Computed values

With PBEsol, we obtain for a Br_Se center in Al2 Cd1 S3 Se1 (P1) (1 in every 5 substituted) an energy of substitution of 1.43 eV.

Calculations on a Cd_Zn center (next to 4 Au and 4 Zn) in Au1 Zn2 Zr1 (F-43m) (1 in every 16 substituted) with PBEsol yield an energy of substitution of 0.10 eV.

With r²SCAN, we obtain for an Au_Co center in Ag1 Co2 Ni1 (I4/mmm) (1 in every 18 substituted) an energy of substitution of 0.03 eV.

With HSE06, we obtain for a F_O center in Ca4 Cl6 O1 (P63mc) (1 in every 4 substituted) (remark: doubtful: it includes the strain energy of another functional's geometry) an energy of substitution of 2.15 eV.